crystal  symmetry  case  method  result  experimental value
B4 ZnO  -  uniaxially strained by +1% along [0001]  HSE06@PBE  theoretical band gap 2.42 eV  unstrained ZnO (wurtzite, P63mc): band gap 3.37 eV
Cr11MnAsP6  Pm  -  DFT-PBE  unit cell dimension a 8.768 Å; b-axis length 3.445 Å; c-axis length 8.780 Å; β (conventional cell) 119.9 °  -